{"compound": "pristine Ge(100) in the p(2×2) buckled-dimer reconstruction after an uptake of 6.3 Br atoms nm⁻²", "system": "recoil ejection of GeBr from the surface, 7.012 eV center-of-mass recoil of GeBr along the outward normal, with its Ge atom 2.18 Å below the highest atom and 3 Ge-Ge bonds to the substrate, cell area 1.28 nm², T = 0 K, one trajectory", "method": "r²SCAN molecular dynamics", "strongest force attracting the GeBr species back towards the surface [eV/Å]": 3.46, "Δz of GeBr at F_max [angstrom]": 1.00, "angle between the GeBr velocity and the surface normal at the moment of escape [deg]": 14, "parallel kinetic energy E∥ of GeBr on clearing the surface [eV]": 0.03, "internal kinetic energy of GeBr at the moment of escape [eV]": 0.30, "substrate kinetic energy as GeBr escapes from the surface [eV]": 0.74}